First-principles data

Calculations on a neutral vacant magnesium site in Al3InMg2O8 (C2/m) (28-atom simulation cell, with respect to the elemental phases) with SCAN (remark: doubtful: it includes the strain energy of another functional's geometry) yield an E_form of 8.79 eV.
With HSE06, we obtain for the Au5Ta(110) surface (C2/m) (film 8.3 angstroms in thickness) (remark: doubtful: it includes the strain energy of another functional's geometry) a surface energy σ of 1.29 J m-2.
With rVV10, we obtain for titanium digermanide (P6_222) a density of states N(E) averaged over approximately EF ± 0.2 eV of 0.473 states/eV per atom.
With r2SCAN, we obtain for Ti2MgCaO6 (Pmn2_1) (remark: doubtful: the cell and its end members may not have kept one structure) a ΔE_mix vs. Pnma CaTiO3 and Pnma MgTiO3 of 24.17 meV atom⁻¹.
With PBEsol, we obtain for Ni substituting for Pt in Fe2PtPd (P2/m) (1 in 8) a lattice constant a of 5.338 Å, a unit cell dimension b of 2.665 Å, a cell parameter along the c axis of 7.862 Å, a mean distance between the dopant and its 12 nearest neighbours of 2.602 Å and a relative change in mean atomic volume of -1.151 %.
Calculations on a neutral iron interstitial in Mn2FeS4 (Cm) (28-atom simulation cell, with respect to the elemental phases) with PET-OMat-S (machine-learned potential) (remark: doubtful) yield an E_form of 0.66 eV.
Calculations on germanium telluride (R-3m) with HSE06 yield a density of states N(E) averaged over approximately EF ± 0.4 eV of 0.060 states/eV per atom.
With HSE03, we obtain for the (100) surface of SrPd2GaSi (P4/nmm) (4.3 Å film) a work function Φ of 3.36 eV.
Calculations on phosphorus substituting for selenium (site 1 of 2) in a sheet of ZrSe2I2 (1 of 12 replaced) with PBEsol yield a total spin magnetic moment of the cell of 1 μB and a maximum spin magnetic moment on a single atom of 0.176 μB.
Calculations on Au5Ba2As3 (P-4m2) with HSE06 yield a calculated Eg of 0.00 eV.
Calculations on Fe5VS8 (Pm) with PBEsol yield a density of states N(E) averaged over approximately EF ± 0.4 eV of 0.729 states/eV per atom.
Calculations on thallium substituting for indium in In4La3Ge (I4/mcm) (1 of 16 replaced) with r2SCAN+SOC yield a substitution energy E_sub of 0.14 eV.